First-principles data

Ga₆MnLa (P4/mmm)
functional: r2SCAN
Vzz at the La nucleus: 6.43 ×10²¹ V/m²
EFG asymmetry (La): 0.00
absolute value of the nuclear quadrupole coupling constant of lanthanum: 32.0 MHz
highest zero-field quadrupole resonance frequency of the La nuclei: 6.87 MHz
Vzz at the Mn nucleus: -3.56 ×10²¹ V/m²
EFG asymmetry (Mn): 0.00

Be₂YLiH₈ (P3̄m1)
functional: r2SCAN
Vzz at the Li nucleus: -0.067 ×10²¹ V/m²
EFG asymmetry (Li): 0.00
absolute value of the nuclear quadrupole coupling constant of lithium: 0.065 MHz
highest zero-field quadrupole resonance frequency of the Li nuclei: 0.032 MHz
Vzz at the Y nucleus: -8.89 ×10²¹ V/m²
EFG asymmetry (Y): 0.00

VTi₂Na₃Te₆ (C2/m)
functional: r²SCAN+rVV10
Te 5p PDOS per atom integrated over occupied states: 4.8
band center ε_5p − E_VBM of occupied Te states: -2.80 eV

PdZr₂N (Cmcm)
functional: r2SCAN
computed band gap: 0.00 eV

In₄AuAg₃Sr₂ (P4̄m2)
functional: r2SCAN
hyperbolic spectral bandwidth Δ(ħω): 0.00 eV
average interband ε₂ between 800 and 2500 nm: 36

CuSr₂O₂Br (R3̄m)
functional: r2SCAN
computed hydrostatic deformation potential of the lowest direct gap (dE/d ln V): 0.11 eV
bulk modulus of elasticity: 53.2 GPa

Sr6PtAu2 (P21/c)
functional: r2SCAN
shortest Sr–Pt distance: 2.94 Å
shortest Sr–Au distance: 3.18 Å

C₂₁H₁₆FN (P1̄)
functional: HSE06
computed smallest direct band-gap energy Eg,dir: 3.59 eV
computed E_gap with SO coupling: 3.52 eV

Ta2NiIr (P4/mmm)
functional: r2SCAN
density of electronic states at εF: 0.71 per eV per atom

CrFeCuTe₄ (P4₁22)
functional: r2SCAN
size of the spin moment per iron atom with spin-orbit interaction included: 2.69 Bohr magnetons
size of the spin moment per chromium atom with spin-orbit interaction included: 3.09 Bohr magnetons
net spin magnetisation including spin-orbit coupling: 4.10 μB per formula unit

YbNbP₂O₈ (C2/m)
functional: r2SCAN
heat of formation: -2.75 eV/atom

Al₂Ba₃N₄ (Pnna)
functional: r2SCAN
n-type DOS effective mass: 0.61 mₑ
electron effective density of states (Nc) at 300 K: 1.2e+19 per cm³
energy separation between the two lowest conduction bands: 0.39 eV
hole effective mass: 1.8 mₑ
valence-band density-of-states effective mass: 4.3 mₑ
VB effective density of states at 300 K: 2.3e+20 per cm³

InAu₄AgMg₂ (R3̄m)
functional: r2SCAN
average QTAIM charge of Mg: 1.64 e
average QTAIM charge of Ag: 0.07 e
average QTAIM charge of Au: -1.00 e
average QTAIM charge of In: 0.67 e

AuSc₄CSb (Cmcm)
functional: r2SCAN
D(EF) with spin-orbit interaction: 0.47 per eV per atom

BiCaNaO₃ (C2/c)
functional: r2SCAN
average electron effective mass: 0.92 mₑ

CuLaSbO (P4/nmm)
functional: r2SCAN
bare plasma frequency ωpl: 3.46 eV
√⟨v_F²⟩: 5.45 ×10⁵ m/s
λ × ρ0: 24.0 ×10⁻¹⁶ Ω m²
lowest Drude plasma frequency: 1.34 eV
Drude plasma energy (maximum over directions): 4.13 eV
ρλ product along the best axis: 17.6 ×10⁻¹⁶ Ω m²